Simulation summary

DFT-r2SCAN run on Er3Au3Sb4 in I-43d, no. 220 finished: formation energy = -0.9 eV/atom